Q: What does r2SCAN+rVV10 give for ZnCs3Cl5 in I4/mcm?
A: The formation energy from the elements is -2.11 eV/atom.